Computed values

hydroxylated (1̄11)-oriented monoclinic HfO₂ surface with 2.3 × 10¹⁴ terminal and 2.3 × 10¹⁴ bridging OH per cm², band of the Si-O stretch of O bonded to two Hf and Si (mixed with the skeletal bend at Si bonded to three C and O; one mode per cell) at the reacting site after the step O-H* + SiMe3(NMe2) → O-SiMe3* + HNMe2, supercell cross-section 1.3 nm² by rev-vdW-DF2 (remark: not checked against measurements; the product may have lower forms) -> infrared intensity (per cell, field normal to the surface) 180 km/mol
AlMe2Cl adsorbed on bare Si0.5Ge0.5(100), with buckled dimers (p(2×2)), coverage 0.82 per nm², intact by r2SCAN+rVV10 (remark: one random arrangement of the alloy; at best metastable, as a reacted form is lower in r2SCAN+rVV10) -> net Bader charge on the adsorbate -0.05 e, vacuum level shift on adsorption -0.08 eV
amorphous SiO2 with 4.1 OH per nm², reaction [C5H8O2]H* + RuO4 → [C5H8O2]ORuO2(OH)* at a full inhibitor layer of pivalic acid (bound by tBuCOOH + OH* → C5H9O2* + H2O; 2.8 per nm²), less one molecule per cell,, 1.45 nm² cell, gas at 10 Pa by transition-state theory on r2SCAN+rVV10 (remark: not checked against measurements; one patch of a glass that a learned potential made; the slab has a lower form; with estimated vibrations) -> Arrhenius activation energy of the reaction from the adsorbed state (250 °C) 1.26 eV, log10 of the prefactor of the reaction from the adsorbed state in s⁻¹ (250 °C) 12.1, log10 of the rate constant of the reaction from the adsorbed state in s⁻¹ (250 °C) 0.0, log10 of the reverse rate constant in s⁻¹ (250 °C) -7.4, log10 of the reaction probability per collision (250 °C) -11.1
NO adsorbed on Al₃Sc(111) exposing both Al and Sc atoms by optB88-vdW//rev-vdW-DF2 (remark: the same calculation in rev-vdW-DF2 missed its lab check on binding energies) -> harmonic free energy of adsorption at 10 Pa (200 °C) -2.06 eV, harmonic free energy of adsorption at 10 Pa (300 °C) -1.80 eV, harmonic free energy of adsorption at 10 Pa (400 °C) -1.55 eV